Computed values

Crystal; Case; Method; Remark; Specific resistance added to the clean boundary's [fΩ m²]; Specific resistance [fΩ m²]; Mean electron reflection probability [%]; Landauer conductance per area [×10¹⁵ S/m²]
Ni at the Σ5 (001) twist grain boundary in fcc Cu; substituting for Cu, 3.13 solute atoms per nm²; PBEsol + Landauer transport; "the same calculation in r2SCAN missed its lab check on pure metals' clean boundaries; the solute hardly binds there; the solute's site lies off the boundary plane; may not be converged"; 0.039; 0.199; 18.1; 0.9091
Co at the Σ5 [001] symmetric tilt grain boundary with (310) boundary plane in fcc Ir; occupying Ir lattice sites, 4.28 solutes per nm²; PBEsol + Landauer transport; "the same calculation in r2SCAN missed its lab check on pure metals' clean boundaries; the solute hardly binds there; the solute's site lies off the boundary plane; the functionals differ widely on the added resistance; what a magnetic solute adds depends strongly on the functional; may not be converged"; -0.050; 0.734; 60.1; 0.8193